DFT results

MACE-MPA-0 (machine-learned potential) run on Hf3TiIn (Imm2, orthorhombic), uniaxial [100] strain of +3% finished: energy difference ΔE with respect to the unstrained lattice = 3.602 meV/atom, tension-positive uniaxial stress = 1.608 GPa
PET-OMAD-S (machine-learned potential) run on SrPb3S4 (R-3m), +1% uniaxial strain along [1-100], other dimensions held finished: energy difference ΔE with respect to the unstrained lattice = 0.694 meV/atom, tension-positive uniaxial stress = 0.846 GPa
optB88-vdW run on In3Al2P2As3 (Imm2), +4.5% shear strain between [100] and [001] finished: energy difference ΔE with respect to the unstrained lattice = 6.686 meV/atom, τ_shear = 1.850 GPa
PBEsol run on CdSe (cadmium selenide) (P42/mnm, tetragonal), [110]–[001] shear strain: +1.2% finished: energy difference ΔE with respect to the unstrained lattice = 0.149 meV/atom, τ_shear = 0.135 GPa
HSE06 run on Ag2CuSbTe4 (I-42m, tetragonal), +2% axial strain along [100] at fixed cross-section finished: energy difference ΔE with respect to the unstrained lattice = 2.014 meV/atom, tension-positive uniaxial stress = 1.024 GPa
r²SCAN run on SrZnO2 (strontium zinc oxide) (R-3m, rhombohedral), +2.4% equibiaxial strain in (0001) finished: energy difference ΔE with respect to the unstrained lattice = 5.288 meV/atom, average in-plane stress (tensile positive) = 2.051 GPa
r²SCAN run on cubic pyrochlore calcium pyrotantalate, uniaxial [111] strain of -3% finished: energy difference ΔE with respect to the unstrained lattice = 10.61 meV/atom, tension-positive uniaxial stress = -8.765 GPa
r²SCAN run on LiInTe2 (lithium indium telluride) (P-3m1, trigonal), uniaxial [11-20] strain of +1.5% finished: energy difference ΔE with respect to the unstrained lattice = 0.954 meV/atom, tension-positive uniaxial stress = 0.722 GPa
LDA run on K2Na2MgZn3P4 (Fmm2, orthorhombic), uniaxial [100] strain of +1% finished: energy difference ΔE with respect to the unstrained lattice = 0.562 meV/atom, tension-positive uniaxial stress = 0.881 GPa
SevenNet-l3i5+D3(BJ) (machine-learned potential) run on cinnabar (mercury sulfide) (P3221, trigonal), [0001]–[1-100] shear strain: +0.75% finished: energy difference ΔE with respect to the unstrained lattice = 0.083 meV/atom, τ_shear = 0.149 GPa
MACE-MPA-0 (machine-learned potential) run on Ga3AlAs2Sb2 (R3m, rhombohedral), uniaxial [1-100] strain of -2% finished: energy difference ΔE with respect to the unstrained lattice = 2.291 meV/atom, tension-positive uniaxial stress = -1.369 GPa
r²SCAN run on Mg3ZnO4 (Cmmm, orthorhombic), +2.4% equibiaxial strain in (001) finished: energy difference ΔE with respect to the unstrained lattice = 12.18 meV/atom, average in-plane stress (tensile positive) = 8.652 GPa